Simulation summary

HSE06+D3 run on CuAlSiTe4 (space group I-4) finished: magnetic moment = 0.00 Bohr magnetons per atom
the study of a defect (r2SCAN+rVV10, against HSE06's band edges) run on Bi₄SeS₅ (space group C2/m), Ga interstitial finished: defect formation energy (DFE) with EF at the center of the band gap, under defect-favoring growth conditions = -1.75 eV, formation energy of the interstitial with the Fermi level at midgap, referenced to the pure element = -2.75 eV
r2SCAN meta-GGA run on YPtSi (space group Pnma), (210) facet finished: surface energy = 1.49 J/m^2
RPBE run on LaRh₂Sn₄ (space group Pnma), (100) facet finished: *CO adsorption energy ΔE from RPBE = -1.022 eV
r2SCAN+rVV10 run on alpha-RuP4 (space group P21/c) finished: ΔEf = -0.52 eV/atom
r2SCAN meta-GGA run on LaYO₂(O₂) (space group Cm), (010) facet (remark: on (010), next to La and O) finished: dissociation barrier of adsorbed H₂ (r2SCAN) = 0.48 eV, ΔE‡_diss from H₂(g) (r²SCAN) = 0.361 eV, r2SCAN TS energy for H₂ dissociation relative to the gas-phase molecule and clean surface = 0.36 eV
r2SCAN meta-GGA run on K2NiF4-type Ca₂SiO₄ finished: G-modulus = 112 GPa, E-modulus = 276 GPa; vs experiment: Ca2SiO4 (phase not stated): Young's modulus = 140 GPa
r2SCAN+rVV10 run on Cu₂GaAlS₄ (space group I-4) finished: ΔEf = -0.84 eV/atom
r2SCAN meta-GGA run on MgFeIr (space group Imma), (103) surface finished: surface energy = 1.87 J/m^2
r2SCAN+rVV10 run on Ag₂CdGeS₄ (space group Pmn2₁), (010) facet finished: ionisation potential from a semi-local functional = 5.69 eV, electron affinity at the semilocal level = 4.63 eV
revTPSS run on Sc₅Si₃ (space group P6₃/mcm) finished: magnetic moment = 0.00 Bohr magnetons per atom
r2SCAN meta-GGA run on Ti₄In₃ (space group P6₃/m) finished: calculated density = 6.61 g/cm^3, signed distance to the hull of all other phases (positive above) = 82 meV/atom, cohesive energy = 3.87 eV/atom, DOS(EF) = 0.45 per eV per atom